Crystal & Symmetry & Case & Functional & Remark & Result \\
\hline
MoSiC$_{2}$ & No. 115 & neutral Si$_\text{C}$ defect, 32-atom supercell & PBEsol & - & average outward relaxation of the first-neighbor shell around the defect 0.445 angstrom; maximum host-atom displacement 0.467 angstrom \\
W$_{2}$Mo$_{3}$ & No. 12 & (1 0 0) surface, t$_{film}$ = 6.5 Å & r2SCAN & - & average DOS within approximately ±0.2 eV of the Fermi level 0.981 states/eV per atom \\
GaAl$_{2}$PAs$_{2}$ & No. 44 & (1 0 0) surface, t$_{film}$ = 8.0 Å & HSE06 & - & calculated direct band gap 2.251 eV \\
Si$_{3}$GeN$_{4}$O$_{2}$ & No. 1 & - & PBE & - & calculated energy gap 4.09 eV \\
molybdenum monocarbide & No. 194 & Sb$_\text{Mo}$ defect, on 1 of 18 sublattice sites & PET-OMAD-S (machine-learned potential) & - & substitution energy 5.09 eV \\
ZrSnS$_{2}$Se$_{2}$ & No. 10 & P$_\text{Se}$ defect, 12.5% P-doped & PBE+D3(BJ) & - & cell length a 5.748 angstrom; lattice parameter b 3.701 angstrom; lattice constant c 6.649 angstrom; ⟨d⟩ from the doped site to its 3 NNs 2.611 angstrom; relative variation of the volume per atom -1.472 % \\
InGaSe2 & R3m & - & PET-OMat-S+D3(BJ) (machine-learned potential) & without LO-TO splitting & highest phonon wavenumber at q = 0 (without LO–TO splitting) 260 cm⁻¹ \\
WMoAl$_{10}$ & No. 149 & Ga$_\text{Al}$ defect (site 4 of 5), on 1 of 30 sublattice sites & PBEsol & - & average DOS within approximately ±0.4 eV of the Fermi level 0.199 states/eV per atom \\